1. AgBaP7 in P21, no. 4: r²SCAN energy of formation -0.36 eV per atom
2. Co5O8H2 in P2/m, no. 10: r2SCAN+U energy of formation -1.18 eV per atom
3. NHS2F6 in P1, no. 1: r2SCAN+D4 energy of formation -1.31 eV per atom
4. AuPd2Co2 in C2/m, no. 12: PBE energy of formation 0.09 eV per atom
5. n = 3 Ruddlesden–Popper Ti3Sr4O10: PBE energy of formation -3.10 eV per atom
6. V2SCl2 in R3m, no. 160: HSE06 energy of formation -1.79 eV per atom
7. NbBa7Si2N9 in P21/m, no. 11: r²SCAN energy of formation -1.10 eV per atom
8. FeCs2SbS4 in C2, no. 5: r2SCAN+rVV10 energy of formation -0.93 eV per atom
9. IrOsUSi2 in P4/nmm, no. 129: r²SCAN energy of formation -0.79 eV per atom
10. Be2Co3Hf in P6/mmm, no. 191: PBE energy of formation -0.33 eV per atom
11. VZnS2 in R-3m, no. 166: r²SCAN energy of formation -0.93 eV per atom
12. Li2KBAs2 in I4/mmm, no. 139: r²SCAN energy of formation -0.51 eV per atom
13. beta-Li3PS4: r²SCAN energy of formation -1.06 eV per atom
14. AlNiY in P-62m, no. 189: r²SCAN energy of formation -0.59 eV per atom
15. TaIr2Si in Pnma, no. 62: r²SCAN energy of formation -0.69 eV per atom
16. Sc3AlO6 in R-3: r2SCANh energy of formation -3.76 eV per atom
17. Ag2Te2S5 in P2, no. 3, ISPIN = 1: PBE energy of formation 0.05 eV per atom
18. Ba3Li4As4 in Immm, no. 71: HSE06 energy of formation -1.06 eV per atom
19. ScAlO3 in R-3: r²SCAN energy of formation -3.51 eV per atom
20. CoLaGe in I41md, no. 109: PBE energy of formation -0.55 eV per atom
21. Ba3Zr2S7 in Cmcm: r2SCAN+rVV10 energy of formation -2.21 eV per atom
22. Co2TlSbO6 in P312, no. 149: r²SCAN energy of formation -1.33 eV per atom
23. Mg2RaCl6 in P-31m, no. 162: r2SCAN+rVV10 energy of formation -2.44 eV per atom
24. VFeCoO4 in Imma, no. 74: r²SCAN energy of formation -1.89 eV per atom
25. CrNb2B6 in P6/mmm, no. 191: r²SCAN energy of formation -0.63 eV per atom
26. FeLiNa2F6 in P21/c, no. 14: r2SCAN+U energy of formation -2.93 eV per atom
27. Ni2KTeSe in P4/mmm, no. 123: r²SCAN energy of formation -0.55 eV per atom
28. CuSe3Br in Pmna, no. 53: HSEsol energy of formation -0.23 eV per atom
29. YCaKSe3 in P21/m, no. 11: r2SCAN+rVV10 energy of formation -2.12 eV per atom
30. YKTe2 in R-3m, no. 166: r²SCAN energy of formation -1.67 eV per atom
31. Co2LuGeSi in P4/nmm, no. 129: r²SCAN energy of formation -0.62 eV per atom
32. LiN in Pmmm, no. 47: r²SCAN energy of formation -0.39 eV per atom